DFT results

Task: estimate the ωB97X-D3(BJ) result for the gas-phase insertion Pt(MeCp)(CH3)3 + GeH2 → Pt(GeH2CH3)(MeCp)(CH3)2.
Answer: reaction entropy ΔS_r (298 K, 1 bar) -169.2 J/(mol K) and zero-point vibrational energy contribution to the heat of reaction 15.2 kJ/mol

Task: estimate the ωB97X-D3(BJ) result for the gas-phase abstraction reaction of WCl5 with GeH3 to give WCl4 and GeH3Cl.
Answer: reaction entropy ΔS_r (298 K, 1 bar) 7.6 J/(mol K) and zero-point vibrational energy contribution to the heat of reaction 7.1 kJ/mol

Q: What does ωB97X-D3(BJ) give for the homogeneous gas-phase protolytic reaction between BCl3 and CH3SH producing BCl2SCH3 and HCl?
A: The reaction entropy ΔS_r (298 K, 1 bar) is -11.1 J/(mol K) and the zero-point vibrational energy contribution to the heat of reaction is -2.6 kJ/mol.

Task: estimate the ωB97X-D3(BJ) result for the gas-phase ligand exchange MoCp2Cl2 + BH3 → MoHCp2Cl + BH2Cl.
Answer: reaction entropy ΔS_r (298 K, 1 bar) 4.9 J/(mol K) and zero-point vibrational energy contribution to the heat of reaction 3.7 kJ/mol

Task: estimate the ωB97X-D3(BJ) result for the gas-phase protolysis CrO2Cl2 + (CH3)3CNH2 → CrO2((CH3)3CNH)Cl + HCl.
Answer: reaction entropy ΔS_r (298 K, 1 bar) -25.7 J/(mol K) and zero-point vibrational energy contribution to the heat of reaction -11.4 kJ/mol

Task: estimate the PBE0-D3(BJ) result for the gas-phase reaction LaCp2Me → LaCp2 + Me (remark: not checked against measurements).
Answer: ΔrS(298 K, 1 bar) 147 J/(mol K)

Q: What does ωB97X-D3(BJ) give for the insertion reaction Nb(CH3)3Cl2 + SiCl2 → Nb(SiCl2CH3)(CH3)2Cl2 in the gas phase?
A: The reaction entropy ΔS_r (298 K, 1 bar) is -166.1 J/(mol K) and the zero-point vibrational energy contribution to the heat of reaction is 8.8 kJ/mol.

Task: estimate the ωB97X-D3(BJ) result for the gas-phase protolysis Ti(N(CH3)2)2Cl2 + HCOOH → Ti(N(CH3)2)(HCOO)Cl2 + HN(CH3)2.
Answer: reaction entropy ΔS_r (298 K, 1 bar) -9.3 J/(mol K) and zero-point vibrational energy contribution to the heat of reaction 2.2 kJ/mol

Task: estimate the ωB97X-D3(BJ) result for the gas-phase ligand exchange PtH(CH3)2Cp + BH3 → PtH2(CH3)Cp + BH2CH3.
Answer: reaction entropy ΔS_r (298 K, 1 bar) 17.5 J/(mol K) and zero-point vibrational energy contribution to the heat of reaction 2.3 kJ/mol

Q: What does ωB97X-D3(BJ) give for gas-phase H2O activation by CuI through oxidative addition to yield CuH(OH)I (remark: a species has a lower, rearranged form; a species is a high-lying triplet, not what would really form)?
A: The reaction entropy ΔS_r (298 K, 1 bar) is -99.4 J/(mol K) and the zero-point vibrational energy contribution to the heat of reaction is -11.2 kJ/mol.

Task: estimate the ωB97X-D3(BJ) result for the gas-phase abstraction B(CH3)3 + F → B(CH2)(CH3)2 + HF.
Answer: reaction entropy ΔS_r (298 K, 1 bar) 23.1 J/(mol K) and zero-point vibrational energy contribution to the heat of reaction -7.8 kJ/mol

Task: estimate the ωB97X-D3(BJ) result for the gas-phase insertion WO2Cl2 + GeH2 → WO2(GeH2Cl)Cl.
Answer: reaction entropy ΔS_r (298 K, 1 bar) -141.9 J/(mol K) and zero-point vibrational energy contribution to the heat of reaction 13.5 kJ/mol

Task: estimate the ωB97X-D3(BJ) result for the gas-phase protolysis MgCp2 + N2H4 → Mg(NH2NH)Cp + CpH.
Answer: reaction entropy ΔS_r (298 K, 1 bar) 39.9 J/(mol K) and zero-point vibrational energy contribution to the heat of reaction -5.1 kJ/mol

Task: estimate the ωB97X-D3(BJ) result for the gas-phase oxygen transfer MoCp2 + N2O → MoOCp2 + N2.
Answer: reaction entropy ΔS_r (298 K, 1 bar) -10.5 J/(mol K)

Task: estimate the ωB97X-D3(BJ) result for the gas-phase oxidative addition CuI + N2H4 → Cu(NH2)2I (remark: spin-contaminated; the path may end in a higher isomer of the product).
Answer: reaction entropy ΔS_r (298 K, 1 bar) -129.7 J/(mol K) and zero-point vibrational energy contribution to the heat of reaction -9.7 kJ/mol

Task: estimate the ωB97X-D3(BJ) result for the gas-phase reaction of Nb(N(CH3)2)5 with Si2H6 to form Nb(N(CH3)2)4(SiH3) and SiH3N(CH3)2.
Answer: reaction entropy ΔS_r (298 K, 1 bar) 37.8 J/(mol K) and zero-point vibrational energy contribution to the heat of reaction 2.5 kJ/mol